With RPBE//rev-vdW-DF2, we obtain for the surface reaction Cu(CH$_3$NC(CH$_3$)NCH$_2$)_ads → Cu_ads + CH$_3$NC(CH$_3$)NCH$_2$_ads on Cu(111) a forward barrier E$_a$,fwd, referenced to the adsorbed reactant of 0.62 eV. With optB88-vdW//rev-vdW-DF2, we obtain for CH$_3$OH* → CH$_3$O* + H* on Ru(10-15) with 0.6 p-cymene molecules per nm² preadsorbed (1.69 nm² cell, cymene: p-cymene) (remark: the same calculation in rev-vdW-DF2 missed its lab check on clean surfaces' barriers; the search may have missed a lower arrangement of the layer) a forward barrier E$_a$,fwd, referenced to the adsorbed reactant of 0.51 eV and a reverse activation barrier from the separately adsorbed products of 1.51 eV. Calculations on CHCCHCH(O)CC* → CHCCHCHO* + C2* on Rh(100) with r2SCAN+rVV10//rev-vdW-DF2 (remark: the same calculation in rev-vdW-DF2 missed its lab check; the saddle has no imaginary mode on a rigid slab) yield a forward barrier E$_a$,fwd, referenced to the adsorbed reactant of 1.02 eV. Calculations on the surface reaction Mo(NH$_2$)(PF$_3$)$_4$(ads) → Mo(PF$_3$)$_4$(ads) + NH$_2$(ads) on Mo/N-terminated β-Mo$_2$N(001) with r2SCAN+rVV10//rev-vdW-DF2 (remark: the same calculation in rev-vdW-DF2 missed its lab check; only an estimate, as no saddle converged) yield a forward barrier E$_a$,fwd, referenced to the adsorbed reactant of 0.98 eV. Calculations on Al(CH$_3$CH(CH$_2$)CH$_3$)2(CH$_2$CHCH$_2$)* → Al(CH$_3$CH(CH$_2$)CH$_3$)2* + CH$_2$CHCH$_2$* over Al-terminated Ni$_2$Al$_3$(10-11) with RPBE//rev-vdW-DF2 (remark: the top lies below the separated reactants or products) yield a forward barrier E$_a$,fwd, referenced to the adsorbed reactant of -0.01 eV and a saddle-point energy with respect to the gaseous reactant of -0.81 eV. With optB88-vdW//rev-vdW-DF2, we obtain for the decomposition of adsorbed SiIN(C(CH$_3$)(NCH(CH$_3$)$_2$))(CH(CH$_3$)$_2$) to adsorbed SiN(C(CH$_3$)(NCH(CH$_3$)$_2$))(CH(CH$_3$)$_2$) and an adsorbed iodine atom on the Co/Si-terminated (110) surface of CoSi$_2$ (remark: the same calculation in rev-vdW-DF2 missed its lab check; the barrier may be too low, as DFT didn't follow the whole path) a forward barrier E$_a$,fwd, referenced to the adsorbed reactant of 0.27 eV. Calculations on the reaction Al(MeCp)Cl* → Al(MeCp)* + Cl* on Al-terminated D023-ZrAl3(110) with optB88-vdW//rev-vdW-DF2 (remark: the same calculation in rev-vdW-DF2 missed its lab check) yield a forward barrier E$_a$,fwd, referenced to the adsorbed reactant of 0.14 eV. Calculations on the reaction RuCl4* → RuCl3* + Cl* on Al-terminated RuAl(100) precovered with 4.7 C2H5 per nm² (1.07 nm² cell) with rev-vdW-DF2 (remark: this method missed its lab check on clean surfaces' barriers; the layer rearranges into a higher form than its reference, and a lower one may exist; the barrier may be too high, as the path starts above the reactants' lowest state) yield a forward barrier E$_a$,fwd, referenced to the adsorbed reactant of 0.55 eV. Calculations on the reaction Al(Me-amd)(CH3)2* → Al(Me-amd)(CH3)* + CH3* on Al/Cu-terminated η2-CuAl(001) (axes b < c < a) (Me-amd: N,N'-dimethylacetamidinate) with RPBE//rev-vdW-DF2 yield a forward barrier E$_a$,fwd, referenced to the adsorbed reactant of 0.13 eV and a saddle-point energy with respect to the gaseous reactant of 0.04 eV. Calculations on the dissociation of C$_2$H$_5$* into C$_2$H$_4$* and H* on the Si-terminated HfSi(210) surface (lattice parameters b < c < a) with rev-vdW-DF2 (remark: this method missed its lab check) yield a forward barrier E$_a$,fwd, referenced to the adsorbed reactant of 0.43 eV. Calculations on O elimination from adsorbed MoO$_2$ to adsorbed MoO on Si-terminated Mo$_3$Si(110) already carrying 11.8 O/nm² (1.35 nm² surface supercell) with RPBE//rev-vdW-DF2 (remark: the surface itself rearranges; the layer rearranges into a higher form than its reference, and a lower one may exist; the layer has a lower arrangement that the search missed) yield a forward barrier E$_a$,fwd, referenced to the adsorbed reactant of 1.52 eV. Calculations on scission of surface-bound CCC into surface-bound C2 and a carbon adatom on Ni(111) with RPBE//rev-vdW-DF2 (remark: the surface itself rearranges) yield a forward barrier E$_a$,fwd, referenced to the adsorbed reactant of 1.58 eV.